DFT results

cubic yttrium oxide, germanium-vacancy pair (Ge_Y–V_O), charge -2, spin 1/2, on the Y site with 6 O at a mean 2.28 Å, about C1 symmetry, nucleus: Y with 5 O at 2.23 to 2.29 Å, 3.24 Å from the atom with the most spin by DD-PBE0 on HSE06 geometries (remark: the isotropic part lacks core polarization) -> isotropic HFCC of ⁸⁹Y -9.57 MHz, anisotropic ⁸⁹Y hyperfine parameter b (A∥ = a + 2b) -1.56 MHz